Calculations on the neutral Li interstitial (Li_i) in ordered Hf0.25Zr0.5Ti0.25O2 (space group #6) (24-atom cell) with GGA-PBE yield a largest host-atom relaxation distance of 0.218 angstrom.

With r2SCAN+D3(BJ), we obtain for a neutral Sn interstitial (Sn_i) in ordered Hf0.5Zr0.5Sn2S4Se2 (space group #1) (36-atom cell) a largest host-atom relaxation distance of 0.344 angstrom.

With GGA-PBEsol, we obtain for the neutral O interstitial (O_i) in ordered Hf0.5Ti0.5Si2 (space group #22) (36-atom cell) a largest host-atom relaxation distance of 0.621 angstrom.

With DFT-LDA, we obtain for a neutral Ga interstitial (Ga_i) in ordered Ga0.2Al0.8As (space group #44) (30-atom cell) a largest host-atom relaxation distance of 0.182 angstrom.

With GGA-PBE, we obtain for the neutral N interstitial (N_i) in TaSi2 (space group #153) (27-atom cell) a largest host-atom relaxation distance of 0.320 angstrom.

Calculations on the neutral H interstitial (H_i) in Z-phase CrNbN (24-atom cell) with GGA-PBE yield a largest host-atom relaxation distance of 0.077 angstrom.

With DFT-LDA, we obtain for a neutral O-site vacancy (V_O) (5-fold site) in RuSrO3 (space group #63) (30-atom cell) a largest host-atom relaxation distance of 0.117 angstrom.

Calculations on a neutral C-site vacancy (V_C) (next to 1 Si) in ordered Ge0.5SiSn0.5C (space group #156) (24-atom cell) with GGA-PBEsol yield a largest host-atom relaxation distance of 0.446 angstrom.

With PBE+D3(BJ), we obtain for a neutral N interstitial in Bi6Te5Se (space group P3m1) (36-atom cell) a largest host-atom relaxation distance of 0.621 angstrom.

With GGA-PBE, we obtain for the neutral H interstitial (H_i) in α-cristobalite SiO2 (space group #92) (24-atom cell) a largest host-atom relaxation distance of 0.041 angstrom.

Calculations on the neutral H interstitial (H_i) in 2H delafossite CuGaO2 (32-atom cell) with GGA-PBE yield a largest host-atom relaxation distance of 0.029 angstrom.

With rVV10, we obtain for the neutral H interstitial (H_i) in 2H-MoTe2 (24-atom cell) a largest host-atom relaxation distance of 0.096 angstrom.

Calculations on a neutral N interstitial (N_i) in Ti2HfN3 (space group #139) (30-atom cell) with GGA-PBEsol yield a largest host-atom relaxation distance of 0.658 angstrom.

Calculations on a neutral W interstitial (W_i) in alpha-WO3 (space group #129) (32-atom cell) with GGA-PBEsol yield a largest host-atom relaxation distance of 0.576 angstrom.

Calculations on the neutral H interstitial (H_i) in wurtzite BAs (36-atom cell) with GGA-PBE yield a largest host-atom relaxation distance of 0.596 angstrom.

Calculations on the neutral H interstitial (H_i) in TiTa2C3 (space group #71) (30-atom cell) with r²SCAN yield a largest host-atom relaxation distance of 0.147 angstrom.